First-principles data

[transition-state theory on rev-vdW-DF2//r²SCAN+rVV10] bare (0001) face of ruthenium, reaction Hf(NMe2)4 → C8H23HfN4* + H* (by C-H scission; Hf(NMe2)4 = tetrakis(dimethylamido)hafnium) at a full inhibitor layer of 1,2-ethanedithiol (bound by ethanedithiol → C2H5S2* + ½ H2; 3.2 per nm²), less one molecule per cell,, supercell area 1.57 nm², p_gas = 10 Pa (remark: not checked against measurements; assumes that the H is carried off; with estimated vibrations): lg(r_net / s⁻¹) per site, competing pathways excluded, T = 150 °C = -4.6, lg(r_net / s⁻¹) per site, competing pathways excluded, T = 250 °C = -5.0, lg(r_net / s⁻¹) per site, competing pathways excluded, T = 350 °C = -5.2
[transition-state theory on r²SCAN+rVV10] OH-terminated amorphous SiO2 (4.1 OH nm⁻²), reaction O-H* + Ru(EtCp)2 → O-Ru(EtCp)* + EtCpH (Ru(EtCp)2 = bis(ethylcyclopentadienyl)ruthenium) at a full inhibitor layer of (tert-butyl)(dimethylamino)dimethylsilane (bound by SiMe2(tBu)(NMe2) + H* → SiC6H15* + C2H7N; 2.1 per nm²), less one molecule per cell,, supercell area 1.45 nm², p_gas = 10 Pa (remark: not checked against measurements; a higher saddle may lie on the way; an unconfirmed saddle; one patch of a glass that a learned potential made; the slab has a lower form; with estimated vibrations): lg(r_net / s⁻¹) per site, competing pathways excluded, T = 150 °C = -22.7, lg(r_net / s⁻¹) per site, competing pathways excluded, T = 250 °C = -19.0, lg(r_net / s⁻¹) per site, competing pathways excluded, T = 350 °C = -16.4
[transition-state theory on rev-vdW-DF2//r²SCAN+rVV10] Si(100)-(2×1) with one Si–NH2 and one Si–H per dimer and all Si–NH2 sites along the same edge of the row, reaction N-H* + Hf(NMe2)4 → N-Hf(NMe2)3* + HNMe2 (Hf(NMe2)4 = tetrakis(dimethylamido)hafnium) at a full inhibitor layer of butanethiol (bound by BuSH + NH2* → C4H9S* + NH3; 3.4 per nm²), less one molecule per cell,, supercell area 1.18 nm², p_gas = 10 Pa (remark: not checked against measurements; an unconfirmed saddle; the separated products may be too high; with estimated vibrations): lg(r_net / s⁻¹) per site, competing pathways excluded, T = 150 °C = -9.3, lg(r_net / s⁻¹) per site, competing pathways excluded, T = 250 °C = -8.8, lg(r_net / s⁻¹) per site, competing pathways excluded, T = 350 °C = -8.4
[transition-state theory on rev-vdW-DF2//r²SCAN+rVV10] W(110) with a (2×1) array of threefold-coordinated O adatoms at a coverage of 0.5 ML, reaction [C6H6N]* + HfCl4 → Cl* + [C6H6N]HfCl3 at a full inhibitor layer of aniline (bound by aniline → C6H6N* + ½ H2; 3.5 per nm²), supercell area 1.70 nm², p_gas = 10 Pa (remark: not checked against measurements; from a constrained structure, not a true saddle; the top may be a constrained point on the way into the layer; with estimated vibrations): lg(r_net / s⁻¹) per site, competing pathways excluded, T = 150 °C = -16.1, lg(r_net / s⁻¹) per site, competing pathways excluded, T = 250 °C = -13.0, lg(r_net / s⁻¹) per site, competing pathways excluded, T = 350 °C = -10.9
[transition-state theory on HSE06-D3(BJ)//r²SCAN+rVV10] m-HfO2(-111) with surface hydroxyls present as bridging OH (2.3 nm⁻²) and terminal OH (2.3 nm⁻²), reaction Ru(dmbd)(CO)3 → Ru(dmbd)(CO)2* + CO (Ru(dmbd)(CO)3 = tricarbonyl(2,3-dimethylbutadiene)ruthenium), supercell area 1.31 nm², p_gas = 10 Pa (remark: r2SCAN+rVV10 missed its lab check on sticking probabilities; with estimated vibrations): lg(r_net / s⁻¹) per site, competing pathways excluded, T = 150 °C = -6.8, lg(r_net / s⁻¹) per site, competing pathways excluded, T = 250 °C = -5.8, lg(r_net / s⁻¹) per site, competing pathways excluded, T = 350 °C = -5.0, lg(r_net / s⁻¹) per site, competing pathways excluded, T = 450 °C = -4.5
[transition-state theory on rev-vdW-DF2//r²SCAN+rVV10] clean TiN(100), reaction AlHMe2 → C2H6Al* + H* (by C-H scission, on the surface's metal atoms; AlHMe2 = hydridodimethylaluminium) at a full inhibitor layer of aniline (bound by aniline → C6H6N* + ½ H2; 4.5 per nm²), less one molecule per cell,, supercell area 1.78 nm², p_gas = 10 Pa (remark: not checked against measurements; assumes that the H is carried off; with estimated vibrations): lg(r_net / s⁻¹) per site, competing pathways excluded, T = 150 °C = -14.3, lg(r_net / s⁻¹) per site, competing pathways excluded, T = 250 °C = -9.1, lg(r_net / s⁻¹) per site, competing pathways excluded, T = 350 °C = -7.1
[transition-state theory on rev-vdW-DF2//r²SCAN+rVV10] bare (100) face of copper, reaction MoCl5 → MoCl4* + Cl* at a full inhibitor layer of (dimethylamino)trimethylsilane (bound by SiMe3(NMe2) → SiC5H14N* + ½ H2; 2.0 per nm²), less one molecule per cell,, supercell area 1.01 nm², p_gas = 10 Pa (remark: not checked against measurements; the product can fall back, so it assumes a further step that takes 1 s; with estimated vibrations): lg(r_net / s⁻¹) per site, competing pathways excluded, T = 250 °C = -1.0, lg(r_net / s⁻¹) per site, competing pathways excluded, T = 400 °C = -0.6, lg(r_net / s⁻¹) per site, competing pathways excluded, T = 550 °C = -0.4
[transition-state theory on optB88-vdW//r²SCAN+rVV10] bare Mo(110), reaction Mo(CO)6 → Mo(CO)5* + CO* at a full inhibitor layer of butyltrihydroxysilane (bound by Si(nBu)(OH)3 → SiC4H11O3* + ½ H2; 5.2 per nm²), less one molecule per cell,, 1.54 nm² cell, gas at 10 Pa (remark: not checked against measurements; from a constrained structure, not a true saddle; the final products' energy is unknown; the reference layer relaxed to a lower form; with estimated vibrations): lg(r_net / s⁻¹) per site, competing pathways excluded, T = 150 °C = -50.4, lg(r_net / s⁻¹) per site, competing pathways excluded, T = 250 °C = -41.5, lg(r_net / s⁻¹) per site, competing pathways excluded, T = 350 °C = -35.4
[transition-state theory on optB88-vdW//r²SCAN+rVV10] amorphous Si3N4 with 4.3 NH2 and 4.3 NH per nm², carrying the product of CoCp(CO)2 → Co(C5H5)(CO)* + CO, reaction Co(C5H5)(CO)* + H2 → Co(C5H5)(CO)(H2) (which leaves the surface, with the co-reactant's H-H bond parted), supercell area 1.16 nm², p_gas = 10 Pa (remark: not checked against measurements; a lower path may exist; a spin crossing wasn't calculated; a structure isn't fully relaxed; its edge-sharing tetrahedra may be unusually reactive; its electronic state is in doubt; one patch of a glass that a learned potential made; the precursor's own reaction is doubtful; the slab has a lower form): lg(r_net / s⁻¹) per site, competing pathways excluded, T = 150 °C = -8.2, lg(r_net / s⁻¹) per site, competing pathways excluded, T = 250 °C = -5.8, lg(r_net / s⁻¹) per site, competing pathways excluded, T = 350 °C = -4.2, lg(r_net / s⁻¹) per site, competing pathways excluded, T = 450 °C = -3.0
[transition-state theory on rev-vdW-DF2//r²SCAN+rVV10] amorphous MoO3 surface bearing 4.1 OH groups per square nanometer, a model of the native oxide on Mo metal, reaction Ru(tmm)(CO)3 → Ru(tmm)(CO)2* + CO (Ru(tmm)(CO)3 = tricarbonyl(trimethylenemethane)ruthenium) at a full inhibitor layer of acetic acid (bound by AcOH + OH* → C2H3O2* + H2O; 4.1 per nm²), less one molecule per cell,, supercell area 1.46 nm², p_gas = 10 Pa (remark: not checked against measurements; a structure isn't fully relaxed; from a constrained structure, not a true saddle; one patch of a glass that a learned potential made; the reference layer relaxed to a lower form; the separated products may be too high; with estimated vibrations): lg(r_net / s⁻¹) per site, competing pathways excluded, T = 150 °C = -15.5, lg(r_net / s⁻¹) per site, competing pathways excluded, T = 250 °C = -12.5, lg(r_net / s⁻¹) per site, competing pathways excluded, T = 350 °C = -10.4
[transition-state theory on r²SCAN+rVV10] clean CoSi2(111) surface with Si-Co-Si trilayer termination, reaction MoCl5 → MoCl4* + Cl*, supercell area 1.10 nm², p_gas = 10 Pa (remark: this method missed its lab check on sticking probabilities; a lower, reacted state exists; the product can fall back, so it assumes a further step that takes 1 s): lg(r_net / s⁻¹) per site, competing pathways excluded, T = 150 °C = 2.0, lg(r_net / s⁻¹) per site, competing pathways excluded, T = 250 °C = 1.6, lg(r_net / s⁻¹) per site, competing pathways excluded, T = 350 °C = 1.4, lg(r_net / s⁻¹) per site, competing pathways excluded, T = 450 °C = 1.2
[transition-state theory on optB88-vdW//r²SCAN+rVV10] wurtzite CoO(0001) with 5.7 bridging OH per nm² (a model of cobalt's native oxide), reaction Ru(cymene)(chd) → Ru(cymene)* + chd (Ru(cymene)(chd) = (1,3-cyclohexadiene)(p-cymene)ruthenium), 1.40 nm² cell, gas at 10 Pa (remark: r2SCAN+rVV10 missed its lab check on sticking probabilities; a higher saddle may lie on the way; a lower path may exist; the saddle covers only part of the step; this method nearly closes the oxide's gap; with estimated vibrations): lg(r_net / s⁻¹) per site, competing pathways excluded, T = 150 °C = -6.2, lg(r_net / s⁻¹) per site, competing pathways excluded, T = 250 °C = -5.0, lg(r_net / s⁻¹) per site, competing pathways excluded, T = 350 °C = -4.3, lg(r_net / s⁻¹) per site, competing pathways excluded, T = 450 °C = -3.8
[transition-state theory on rev-vdW-DF2//r²SCAN+rVV10] amorphous WO3 with 4.1 × 10¹⁴ OH/cm² (model of W native oxide), reaction Mo(cht)(CO)3 → Mo(cht)(CO)2* + CO (Mo(cht)(CO)3 = tricarbonyl(cycloheptatriene)molybdenum), supercell area 1.46 nm², p_gas = 10 Pa (remark: this method missed its lab check on sticking probabilities; a structure isn't fully relaxed; one patch of a glass that a learned potential made; the path was followed in a higher electronic state): lg(r_net / s⁻¹) per site, competing pathways excluded, T = 150 °C = -12.8, lg(r_net / s⁻¹) per site, competing pathways excluded, T = 250 °C = -10.5, lg(r_net / s⁻¹) per site, competing pathways excluded, T = 350 °C = -8.9, lg(r_net / s⁻¹) per site, competing pathways excluded, T = 450 °C = -7.7